Simulation summary

formula; symmetry; case; functional; result; experiment
BaFe4As4; No. 25; -; DFT-r2SCAN; "volumetric mass density 5.96 g/cc; formation energy with respect to competing phases 107 meV/atom; atomization energy per atom 3.90 eV atom⁻¹; N(EF) 0.36 per eV per atom"; -
GaSn2Sb; No. 25; -; r2SCAN+rVV10; "volumetric mass density 7.01 g/cc; formation energy with respect to competing phases 212 meV/atom; atomization energy per atom 3.08 eV atom⁻¹; N(EF) 0.40 per eV per atom"; -
LiCaCu3Ru3O12; R-3; -; r2SCAN+U; "volumetric mass density 5.96 g/cc; formation energy with respect to competing phases 27 meV/atom"; -
CaZr5C3; No. 156; -; DFT-r2SCAN; "volumetric mass density 5.36 g/cc; formation energy with respect to competing phases 87 meV/atom; atomization energy per atom 6.58 eV atom⁻¹; N(EF) 0.40 per eV per atom"; -
Ge3Se7; No. 2; -; r2SCAN+rVV10; "volumetric mass density 4.40 g/cc; formation energy with respect to competing phases 36 meV/atom; atomization energy per atom 3.34 eV atom⁻¹"; Ge3Se7 (amorphous, glass): density 4.277 g/cm³ (ultrasonic)
orthorhombic CaFeO3; -; -; DFT-r2SCAN; "volumetric mass density 4.53 g/cc; formation energy with respect to competing phases -27 meV/atom; atomization energy per atom 5.33 eV atom⁻¹"; -
(H3O)Mn(HSO4)(O2)(SO4)·4H2O; No. 2; -; r2SCAN+U+rVV10; volumetric mass density 2.20 g/cc; -
La2Ge2VN5; No. 36; NSP calculation; DFT-r2SCAN; "volumetric mass density 5.29 g/cc; atomization energy per atom 5.35 eV atom⁻¹; N(EF) 0.055 per eV per atom"; -